Computed values

Task: estimate the r2SCAN meta-GGA result for Pb solute in Pt at 500 K.
Answer: segregation energy at the most favorable site -1.03 eV and volume change per dissolved impurity atom 6.91 Å³

Q: What does r2SCAN with HSE06 band edges give for Pt on Si(110)?
A: The φBn is 0.659 eV and the φBp is 0.460 eV.
Experimentally, Pt on Si has a Schottky barrier for electrons of 0.9 eV (n-type, typical value) and a Schottky barrier for holes of 0.25 eV (300 K, p-type).

Task: estimate the a dielectric-dependent hybrid+SOC result for SrZr0.25Sn0.75O3/SrHfO3 (substrate: Ba0.5Ca0.5Hf0.75Ge0.25O3(001)) (remark: this method failed a lab check: barrier for electrons).
Answer: conduction band offset of SrHfO3 with respect to SrZr0.25Sn0.75O3 1.00 eV

Task: estimate the r2SCAN+rVV10 with HSE06 band edges result for cubic ZnAl2O4(100)/cubic ZnGa2O4(100), lattice match 2.
Answer: valence band offset of ZnAl2O4 with respect to ZnGa2O4 0.216 eV and conduction band offset of ZnAl2O4 with respect to ZnGa2O4 1.84 eV